## HgLaTe2 (R-3m)
PBE results
density: 6.904 g/cm³
mean distance to the nearest neighbour: 3.264 Å
lattice constant a: 4.628 Å
lattice constant c: 23.14 Å
mean distance from the Hg site to its 6 nearest neighbours: 3.361 Å

## LuYO₃ (Pm-3m)
PBE results
density: 7.092 g/cm³
mean distance to the nearest neighbour: 2.263 Å
lattice constant a: 4.180 Å
mean distance from the Lu site to its 6 nearest neighbours: 2.090 Å

## HfScTi2Si4 (Pm)
PBEsol results
density: 5.662 g/cm³
mean distance to the nearest neighbour: 2.513 Å
lattice constant a: 5.124 Å
lattice constant b: 3.651 Å
lattice constant c: 6.765 Å
β of the conventional cell: 90.31 °

## TiWS₂Se₂ (P-6m2)
PBE+D3(BJ) results
density: 6.596 g/cm³
mean distance to the nearest neighbour: 2.477 Å
lattice constant a: 3.270 Å
lattice constant c: 12.34 Å
mean distance from the Ti site to its 6 nearest neighbours: 2.520 Å

## MgY2NiCd (Cmmm)
PBEsol results
density: 5.522 g/cm³
mean distance to the nearest neighbour: 2.806 Å
lattice constant a: 10.80 Å
lattice constant b: 11.55 Å
lattice constant c: 3.599 Å
mean distance from the Cd site to its 9 nearest neighbours: 3.112 Å

## GaInSbAs (P3m1)
PBE results
density: 5.266 g/cm³
mean distance to the nearest neighbour: 2.657 Å
lattice constant a: 4.372 Å
lattice constant c: 7.263 Å
mean distance from the Sb site to its 4 nearest neighbours: 2.760 Å

## Ba2TiZrO6 (Fm-3m)
PBEsol results
density: 6.217 g/cm³
mean distance to the nearest neighbour: 2.176 Å
lattice constant a: 8.166 Å
mean distance from the Zr site to its 6 nearest neighbours: 2.100 Å

## TiGdO₂S (P4/mmm)
PBE results
density: 6.007 g/cm³
mean distance to the nearest neighbour: 2.215 Å
lattice constant a: 3.922 Å
lattice constant c: 4.837 Å
mean distance from the Gd site to its 12 nearest neighbours: 3.000 Å